{"formula": "Ba5 Ga1 Pd2", "sg": "I4/mcm, tetragonal", "xc": "r²SCAN", "Ba 5p orbital occupancy per atom": 6.0, "band center ε_5p − EF of occupied Ba states [eV]": -14.35, "Pd 4d orbital occupancy per atom": 9.7, "band center ε_4d − EF of occupied Pd states [eV]": -2.85, "Ga 4s orbital occupancy per atom": 1.7, "band center ε_4s − EF of occupied Ga states [eV]": -5.44}
{"formula": "Dy2 S5 Sn1", "sg": "Pbam, orthorhombic", "xc": "r²SCAN", "Dy 5d orbital occupancy per atom": 1.8, "Sn 5s orbital occupancy per atom": 1.2, "occupied Sn 5s band center relative to the valence band maximum [eV]": -8.21, "Sn 5p orbital occupancy per atom": 2.0, "S 3p orbital occupancy per atom": 4.7, "occupied S 3p band center relative to the valence band maximum [eV]": -2.64}
{"formula": "Au6 Pd12 Sb1", "sg": "R-3, rhombohedral", "xc": "r²SCAN", "Sb 5p orbital occupancy per atom": 3.0, "band center ε_5p − EF of occupied Sb states [eV]": -4.79}
{"formula": "Al1 Cr1 Mn2", "sg": "Fm-3m, cubic", "xc": "r²SCAN", "Mn 3d orbital occupancy per atom": 5.6, "band center ε_3d − EF of occupied Mn states [eV]": -3.47, "Cr 3d orbital occupancy per atom": 5.0, "band center ε_3d − EF of occupied Cr states [eV]": -2.71, "Al 3p orbital occupancy per atom": 2.9, "band center ε_3p − EF of occupied Al states [eV]": -3.44}